{"compound": "K2TiRuO6", "space_group": "Fm-3m, #225", "method": "r2SCAN+D3(BJ)-ATM", "formation energy [eV/atom]": -2.02}
{"compound": "BaZn2GeAs", "space_group": "I4mm, #107", "method": "DFT (PBEsol)", "formation energy [eV/atom]": -0.48}
{"compound": "Ag2In", "space_group": "C2/c", "method": "DFT-LDA", "remark": "doubtful: it includes the strain energy of another functional's geometry", "formation energy [eV/atom]": -0.06}
{"compound": "Hf3VCN2", "space_group": "I4mm, #107", "method": "r2SCAN+rVV10", "formation energy [eV/atom]": -1.24}
{"compound": "CaB2SiO6", "space_group": "R-3, #148", "method": "vdW-DF-cx", "remark": "doubtful: it includes the strain energy of another functional's geometry", "formation energy [eV/atom]": -2.94}
{"compound": "Ga3AlP2As2", "space_group": "R3m", "method": "DFT-LDA", "remark": "doubtful: it includes the strain energy of another functional's geometry", "formation energy [eV/atom]": -0.39}
{"compound": "Cu3PTe4", "space_group": "P-43m, #215", "method": "r2SCAN+SOC", "formation energy [eV/atom]": -0.01}
{"compound": "Ga4AlN5", "space_group": "Imm2, #44", "method": "r2SCAN+D3(BJ)", "formation energy [eV/atom]": -0.89}
{"compound": "La2Ni3Ge", "space_group": "R-3m, #166", "method": "HSE06 hybrid DFT", "remark": "doubtful: it relaxed to a cell whose proportions differ from the given one's by over 8%", "formation energy [eV/atom]": -0.39}
{"compound": "SrH4O2BrCl", "space_group": "Cm, #8", "method": "DFT (PBEsol)", "formation energy [eV/atom]": -1.54}
{"compound": "HfIn2", "space_group": "P4/mmm, #123", "method": "vdW-DF-C09", "formation energy [eV/atom]": -0.10}
{"compound": "CaIrRuGe2", "space_group": "I-4m2", "method": "PET-OMat-S (machine-learned potential)", "formation energy [eV/atom]": -0.60}